At the r2SCAN+rVV10 level, one N2 molecule in La2Si2O7 in non-crystalline form (remark: not checked against measurements; a learned potential made the glass; in some cells a lower path may be missing, or what the saddle joins is unconfirmed, or the top is approximate, as no saddle converged, or a lower site may be missing, or the barrier is only a lower bound for its path, or one of the path's saddles is unconfirmed, so the barrier may be too low) shows a median diffusion barrier over 5 cells (highest point on the lowest-barrier path through the glass, relative to the lowest-energy site) of 1.94 eV and a zero-point-corrected migration barrier (maximum along the most favorable pathway through the glass, referenced to the deepest site, median of 5 simulation cells) of 1.95 eV. According to r2SCAN+rVV10, one Ne atom in amorphous GeS2 (at one cell's bottleneck, in a ring of 9 Ge and 8 S atoms, centred 2.4 Å from the nearest atom of the undisturbed glass, closest contact Ne to S 2.84 Å) (remark: not checked against measurements; a learned potential made the glass; a lower site may be missing; the top is approximate, as no saddle converged) has a migration energy E_m (deepest site to the peak of the lowest-barrier path across the glass) of 0.38 eV. According to r2SCAN+rVV10, one triplet O2 molecule in Nb2O5 in non-crystalline form (remark: not checked against measurements; a learned potential made the glass; the search can miss sites where the gas takes an electron or reacts; in some cells what the saddle joins is unconfirmed, or the top is approximate, as no saddle converged, or a lower path may be missing, or counted from a lower form of the glass) has a median diffusion barrier over 5 cells (highest point on the lowest-barrier path through the glass, relative to the lowest-energy site) of 1.75 eV and a zero-point-corrected migration barrier (maximum along the most favorable pathway through the glass, referenced to the deepest site, median of 5 simulation cells) of 1.78 eV. According to rev-vdW-DF2 on r2SCAN+rVV10 geometries, one Ne atom in ZnSnO3 in non-crystalline form (remark: not checked against measurements; a learned potential made the glass; in some cells the energy may include a settling of the glass, or a lower site may be missing, or the gas only turns or shifts at the saddle) has a median diffusion barrier over 3 cells (highest point on the lowest-barrier path through the glass, relative to the lowest-energy site) of 1.58 eV.